A complex of oxygen-site chlorine and oxygen-site nitrogen in α-aluminum(III) oxide (q = +1, S = 1/2, approximately C1 symmetry) was studied in hybrid DFT (HSE06), where its summed spin population Σρ(Al) equals 0.03 electrons, its summed spin population Σρ(Cl) equals 0.05 electrons, its summed spin population Σρ(N) equals 0.81 electrons and its summed spin population Σρ(O) equals 0.10 electrons.